First-principles data

When orthorhombic Mg-Ta-Rh compound Mg3TaRh4 (Pmmm) is calculated with DFT (r2SCAN) (remark: metallic, and in good metals electrons carry most of the heat), the B/G ratio is 2.00, the compressional wave velocity is 5.18 km s⁻¹, the transverse elastic wave velocity v_t is 2.84 km s⁻¹, the average sound velocity is 3.16 km s⁻¹, the Θ_D is 381 K and the minimum lattice thermal conductivity κ_min is 0.99 W/mK.

We ran DFT (r2SCAN) on the 119Sn Mössbauer spectrum of PdIn8Sn2 (C2/m) and found that its isomeric shift of Sn referred to CaSnO3 or SnO2 is 2.46 mm/s, its ΔE_Q(Sn) is 0.42 mm/s, its V_zz at the Sn nucleus is 4.42 ×10²¹ V/m² and its Sn-site field-gradient asymmetry parameter is 1.

When hexagonal Y-Pt-Ga compound YPt2Ga3 (P6/mmm) is calculated with DFT (r2SCAN), the bare plasma frequency ω_pl is 5.62 eV, the rms band velocity at the Fermi level is 7.99 ×10⁵ m/s, the figure of merit ρ_0λ is 13.7 ×10⁻¹⁶ Ω m², the lowest Drude plasma frequency is 5.49 eV, the ħω_p (max) is 5.87 eV and the best-axis ρλ is 13.5 ×10⁻¹⁶ Ω m².

When tetragonal Rb2SnIBr5 (I4mm) is calculated with r²SCAN+rVV10, the energy above the hull (EAH) is 10 meV per atom, the cohesive energy E_c is 2.88 eV atom⁻¹, the theoretical density is 4.33 g/cm^3 and the heat of formation with spin-orbit effects included is -1.320 eV atom⁻¹.